DFT results

Q: What does MACE-MPA-0 (machine-learned potential) give for CoNi2Cu3 (P3m1)?
A: The formation energy is 0.03 eV per atom.